Computed values

[r2SCAN+rVV10 with HSE06 band edges] LuIr2(111) (Fd-3m) contact to BN(0001) (P63/mmc) (remark: this method failed a lab check: a barrier's change between two metals on one substrate): electron barrier = 1.96 eV, hole barrier = 3.56 eV
[r2SCAN+rVV10 with HSE06 band edges] Fm-3m Pt(111) on P-421m AgYTe2(001), fit 2 (remark: this method failed a lab check: a barrier's change between two metals on one substrate): electron barrier = 0.641 eV, hole barrier = 0.796 eV
[r2SCAN with HSE06 band edges] film of W on ZnSe(110) (remark: this method failed a lab check: a barrier's change between two contacts on one III–V crystal; this method failed a lab check: a barrier's change between two nitrides or other such compounds on Si or Ge): electron barrier = 0.646 eV, hole barrier = 1.64 eV
[r2SCAN+rVV10 with HSE06 band edges] Au(100) (Fm-3m) contact to SnO(001) (P4/nmm), coincidence cell 2 (remark: this method failed a lab check: a barrier's change between two metals on one substrate): electron barrier = -0.184 eV, hole barrier = 0.426 eV
[r2SCAN+rVV10 with HSE06 band edges] Ni(111)/fluorite-type ThO2(111) interface: electron barrier = 2.72 eV
[r2SCAN with HSE06 band edges] film of IrGe on SiGe(001): electron barrier = 0.835 eV, hole barrier = 0.200 eV
[r2SCAN+rVV10 with HSE06 band edges] Fm-3m Rh(111) on Pnma AlO2H(100) (remark: this method failed a lab check: a barrier's change between two metals on one substrate): electron barrier = 3.79 eV, hole barrier = 4.06 eV
[r2SCAN with HSE06 band edges] ZrSi2 on Ga2AsSb(110) (remark: this method failed a lab check: a barrier's change between two contacts on one III–V crystal; this method failed a lab check: a barrier's change between two nitrides or other such compounds on Si or Ge): electron barrier = -0.0699 eV, hole barrier = 0.481 eV